Formula & Space group & System & Theory & Remark & Result \\
\hline
amorphous ternary oxide containing gallium and zinc in a mole ratio of 1 to 5 & - & O atom (bonded to 1 Ga and 2 Zn; 2.86 Å from the defect) at an O vacancy holding two H (charge +2; as one H on metal and a hydroxyl; the missing O was bonded to 4 Zn; nearest metals Zn at 1.9 Å, Zn at 1.9 Å, Zn at 2.3 Å, Zn at 2.9 Å and Zn at 3.1 Å) & LAK on r2SCAN geometries & such values missed their lab check; a learned potential made the glass & ¹⁷O C_Q 3.43 MHz \\
amorphous ternary oxide containing indium and gallium in a mole ratio of 1 to 2 & - & In atom (bonded to 6 O; 3.98 Å from the defect) at an O vacancy holding one H (charge -1; as H on metal; the missing O was bonded to 1 In and 2 Ga; nearest metals Ga at 1.7 Å, Ga at 1.9 Å, In at 2.2 Å, In at 3.2 Å and Ga at 3.5 Å) & HSE06 on r2SCAN geometries & such values missed their lab check, which had only other elements; a learned potential made the glass; the structure isn't a minimum in HSE06; metals trap two of the electrons, and in HSE06 such forms are almost never as stable as charge +1 & C_Q (e²qQ/h) of ¹¹⁵In -162 MHz \\
HfSiO$_{4}$ glass & - & reaction Si-O + CH3OH → Si-OCH3 + H-O of one molecule with one Si-O bond, min. found across such bonds & r2SCAN+rVV10 & this method missed its lab check on reaction energies; a learned potential made the glass; the search is unsure in glasses with a metal & Δ$_{r}$E relative to the infinitely separated molecule and glass, negative if exoergic -1.06 eV \\
HfAl$_{2}$O$_{5}$ glass & - & reaction Hf-O + NH3 → Hf-NH2 + H-O of one molecule with one Hf-O bond, one typical site: 2.07 Å bond, attacked Hf with 7 O neighbors, leaving O with 1 Al and 2 Hf neighbors, angles to the bond 109° and 114° & PBE0-D3(BJ) on r2SCAN+rVV10 geometries & a learned potential made the glass & calculated band gap E$_{g}$ at Γ of the pristine host (no molecule present) 6.57 eV \\
rutile germanium oxide & P4$_{2}$/mnm & Ir$_\text{Ge}$, charge +1, spin 1, about D2h symmetry, nucleus: Ge with 6 O at 1.87 to 1.95 Å, 3.47 Å from the atom with the most spin, mean of 4 alike & HSE06 & - & ⁷³Ge quadrupolar coupling constant 19.3 MHz; EFG asymmetry (V$_{xx}$ − V$_{yy}$)/V$_{zz}$ 0.83; Voronoi spin population of the atom -0.001 electrons; s-orbital spin population in the atom's PAW sphere -0.001 electrons; N$_{p}$↑ − N$_{p}$↓ in the atom's PAW sphere -0.001 electrons \\
reaction Rh(cod)(Cp)* → Rh(Cp)* + cod* on Rh(211) precovered with 7.9 O per nm² & - & 1.78 nm² cell, cod: 1,5-cyclooctadiene & rev-vdW-DF2 & this method missed its lab check on clean surfaces' barriers; DFT didn't follow the whole path & transition-state energy referenced to the vapor-phase reactant -0.02 eV \\
amorphous ternary oxide containing indium and zinc in a mole ratio of 1 to 1 & - & O atom (bonded to 2 In and 2 Zn; 3.37 Å from the defect) at interstitial H (charge -1; as a hydroxyl; nearest metals Zn at 2.4 Å, Zn at 2.5 Å, Zn at 2.6 Å, Zn at 2.8 Å and In at 3.3 Å) & r2SCAN & not checked against measurements; a learned potential made the glass; it may ionize in a larger cell; metals trap two of the electrons, and in HSE06 such forms are almost never as stable as charge +1; without the cell's charged background, about 0.2 eV higher per unit of positive charge; with the core hole its sign may differ & O 1s binding energy shift in the initial-state approximation, relative to the O mean in the pristine film 0.34 eV; initial-state O 1s core-level shift (CLS) from the same atom's binding energy in the pristine structure -0.06 eV \\
gaseous ZrHF3 & - & name: trifluorohydridozirconium & binary-encounter-Bethe (BEB) theory on G0W0 levels//ωB97X-D3(BJ) & not checked against measurements & maximum total electron-impact ionization cross section 7.85 Å²; electron kinetic energy at the ionisation cross-section peak (E$_{peak}$) 103 eV \\
bare 4H-SiC(11-20) & - & surface C atom (bonded to 3 Si, and to B of the adsorbate; 0.1 Å above the adsorbate-free surface's top heavy atom) beside reacted BCl3 (split into BCl2 (on C and Si) and Cl (on Si)), coverage 0.93 per nm² & r2SCAN on r2SCAN+rVV10 geometries & other products may be lower & ground-state partial charge on C from Bader analysis -2.65 e; atoms-in-molecules (AIM) charge on C with the core vacancy present and its charge counted -2.35 e \\
reaction Ru(acac)2(CO)2* + O* → Ru(acac)(CO)2* + CH3C(O)2CHC(CH3)O* on Ru(10-11) & - & acac: acetylacetonate & rev-vdW-DF2 & this method missed its lab check; the saddle is only one stage's, and another may be higher; the barrier may be far too high, as the path may not begin at the reactant's lowest pose; DFT didn't follow the whole path & E$_{TS}$ − E$_{IS}$, with the reactants adsorbed separately as the initial state 1.89 eV \\
monoclinic HfO2 & P21/c & Nb on Hf's site next to Zr on Hf's site, charge -1, spin 1, about C1 symmetry, nucleus: Hf with 7 O at 2.04 to 2.26 Å, 3.41 Å from the atom with the most spin & HSE06 & - & Voronoi spin population of the atom 0.008 electrons; N$_{d}$↑ − N$_{d}$↓ in the atom's PAW sphere 0.007 electrons \\
antipolar orthorhombic (Pbca) ZrO2 with Sc on 6.25% of the cation sites and V on 6.25% of the cation sites & - & stress-free, one quasi-random Zr28Sc2V2O64 cell & PBEsol & not checked against measurements & relative energy with respect to the ferroelectric Pca2_1 phase 3.3 meV per formula unit \\
elementary step Al(CH$_{3}$CH(CH$_{2}$)CH$_{3}$)F$_{2}$* ⟶ AlF$_{2}$* + CH$_{3}$CH(CH$_{2}$)CH$_{3}$* on Al/Ru-terminated RuAl(110) & - & - & RPBE//rev-vdW-DF2 & - & barrier height from the adsorbed reactant to the transition state 0.27 eV; transition-state energy referenced to the vapor-phase reactant -0.36 eV \\
gaseous GeF4(SMe2) & - & name: (dimethyl sulfide)tetrafluorogermanium & G0W0@ωB97X-D3(BJ)//ωB97X-D3(BJ) & - & IE of occupied level 1, numbered from the top with degenerate levels merged 10.9 eV; IE of occupied level 2, numbered from the top with degenerate levels merged 12.8 eV; IE of occupied level 3, numbered from the top with degenerate levels merged 14.2 eV; IE of occupied level 4, numbered from the top with degenerate levels merged 14.2 eV; IE of occupied level 5, numbered from the top with degenerate levels merged 14.8 eV; IE of occupied level 6, numbered from the top with degenerate levels merged 15.2 eV \\
corundum (aluminium oxide) & - & F$_\text{O}$–Zn$_\text{Al}$, in the q = -2 charge state & r2SCAN & such values missed their lab check & O 1s binding energy shift from the defect-free crystal in the initial-state approximation, for one atom 2.9 Å from the defect centre (highest value of 3 site types at this distance) -0.42 eV; initial-state ΔE$_{B}$(O 1s), defective minus perfect crystal, for a single atom 3.0 Å from the defect centre (lower signed value of 2 site types there) -1.08 eV; O 1s BE shift vs. defect-free bulk in the initial-state approximation (single atom 3.0 Å from the defect centre, higher-valued of 2 environments at this distance) -0.54 eV; O 1s XPS binding energy shift from the pristine host (initial-state approximation, one atom 3.1 Å away from the defect center) -0.84 eV; O 1s XPS binding energy shift from the pristine host (initial-state approximation, one atom 3.6 Å away from the defect center) -1.78 eV \\
sphalerite (zinc(II) sulfide) & - & Va$_\text{S}$, in the q = -2 charge state & r2SCAN & the vacancy's electrons may be shared out unevenly & average net Bader charge of 4 zinc atoms at a distance of 1.9 Å from the defect centre 0.52 e; average net Bader charge of 4 sulfur atoms at a distance of 3.6 Å from the defect centre -0.94 e; average net Bader charge of 8 sulfur atoms at a distance of 3.9 Å from the defect centre -0.95 e \\